Simulation summary

Calculations on Ag2TeI4(100) (space group I4/m, no. 87) (thickness t = 12.0 Å) with HSE06 yield an E_vac − E_VBM of 6.7 eV.
Calculations on ordered GaP0.4Sb0.6(100) (space group Imm2, no. 44) (thickness t = 8.3 Å) with r2SCAN yield an E_vac − E_VBM of 5.1 eV.
Calculations on a sheet of Pb3CdSSe3 (space group Imm2, no. 44) (2-layer stack) with HSE06 (remark: doubtful) yield an E_vac − E_VBM of 4.8 eV.
Calculations on MgCdHgTe3(010) (space group Cm, no. 8) (thickness t = 6.9 Å) with SCAN+rVV10 yield an E_vac − E_VBM of 5.5 eV.
With PBEsol+D3, we obtain for PbCdSnS3(11-20) (space group P3m1, no. 156) (thickness t = 8.1 Å) an E_vac − E_VBM of 4.7 eV.
Calculations on the (100) surface of CdHg4Se4Te (space group I-4m2) (8.8 Å film) with PBEsol yield an E_vac − E_VBM of 5.1 eV.
Calculations on a (110) film of BeSnSb2 (roughly 11 angstroms thick, using the ordered phase's crystallographic axes, outermost antimony atoms replaced by arsenic) with v2-sregTM yield an E_vac − E_VBM of 4.8 eV.
Calculations on a sheet of ordered HfS1.75Se0.25 (space group Cm, no. 8) (2-layer stack) with rev-vdW-DF2 (remark: doubtful) yield an E_vac − E_VBM of 6.4 eV.